Calculated properties

Compound; Space group; Theory; Heat of formation [eV/atom]
tetragonal TiSrN2; P4/nmm, No. 129; MACE-MPA-0 (machine-learned potential); -1.42